Computed values

The complex formed by oxygen-site carbon and oxygen-site carbon in monoclinic zirconium dioxide (charge -1, spin 1/2, on the O site with 4 Zr at a mean 2.21 Å and the O site with 3 Zr at a mean 2.09 Å, about C1 symmetry, nucleus: Zr with 6 O at 2.08 to 2.29 Å and 1 C at 2.38 Å, 3.72 Å from the atom with the most spin) was studied in DD-PBE0 on HSE06 geometries (remark: this charge is never the stable one), where its atomic spin population (Voronoi partitioning) equals 0.065 electrons.
Within HSE06, the complex formed by silicon-site zirconium and silicon-site carbon in alpha-quartz silicon dioxide [P3_221] (charge -1, spin 1/2, about C1 symmetry, nucleus: Si with 4 O at 1.60 to 1.62 Å, 2.54 Å from the atom with the most spin) (remark: a lower, rearranged state exists) is found to have an atomic spin population (Voronoi partitioning) of 0.003 electrons, a site-projected net spin of s character (PAW sphere) of 0.002 electrons and an integrated p spin density inside the atomic PAW sphere of 0.003 electrons.
The beryllium interstitial in diamond cubic silicon (charge +1, spin 1/2, about D3d symmetry, nucleus: Si with 4 Si at 2.35 to 2.36 Å, 3.56 Å from the atom with the most spin, mean of 2 alike) was studied in HSE06, where its atomic spin population (Voronoi partitioning) equals 0.012 electrons, its site-projected net spin of s character (PAW sphere) equals 0.005 electrons, its integrated p spin density inside the atomic PAW sphere equals -0.001 electrons and its Nd↑ − Nd↓ in the atom's PAW sphere equals 0.001 electrons.
The complex formed by the hydrogen interstitial and silicon-site gallium in zinc-blende SiGe [F-43m] (an ordered alloy, charge -1, spin 1/2, about Cs symmetry, nucleus: Si with 1 H at 1.58 Å and 3 Ge at 2.37 Å, with the most spin) was studied in r2SCAN on HSE06 geometries (remark: this charge is never the stable one; probably depends on the cell's size), where its atomic spin population (Voronoi partitioning) equals 0.136 electrons.
N on O's site next to a vacancy of Y in cubic Y2O3 [Ia-3] (charge 0, spin 1, on the Y site with 6 O at a mean 2.28 Å, about C1 symmetry, nucleus: Y with 6 O at 2.18 to 2.63 Å, 3.42 Å from the atom with the most spin, mean of 2 alike) was studied in r2SCAN on HSE06 geometries, where its atomic spin population (Voronoi partitioning) equals 0.009 electrons.
Cd on Ga's site next to interstitial H in zinc-blende GaP [F-43m] (charge -1, spin 1/2, about C3v symmetry, nucleus: Cd with 4 P at 2.50 to 2.68 Å, part of the defect, 4.18 Å from the atom with the most spin) was studied in r2SCAN on HSE06 geometries (remark: this charge is never the stable one), where its atomic spin population (Voronoi partitioning) equals 0.157 electrons.
The complex formed by hafnium-site tantalum and hafnium-site lutetium in baddeleyite-type hafnia (charge +1, spin 1/2, about C1 symmetry, nucleus: Hf with 7 O at 2.06 to 2.18 Å, 2.16 Å from the atom with the most spin) was studied in HSE06, where its atomic spin population (Voronoi partitioning) equals -0.013 electrons, its integrated p spin density inside the atomic PAW sphere equals -0.001 electrons and its Nd↑ − Nd↓ in the atom's PAW sphere equals -0.013 electrons.
Within r2SCAN on HSE06 geometries, the complex formed by the copper interstitial and aluminum-site gallium in sapphire (aluminum oxide) (charge 0, spin 1/2, about C3 symmetry, nucleus: Al with 6 O at 1.84 to 1.99 Å, 3.35 Å from the atom with the most spin, mean of 3 alike) (remark: this charge is never the stable one) is found to have an atomic spin population (Voronoi partitioning) of 0.001 electrons.